First-principles data

Task: estimate the GGA-PBEsol result for LaPd2Pt2Ag (space group No. 44).
Answer: density of states within about 0.4 eV of the Fermi level 0.627 states/eV per atom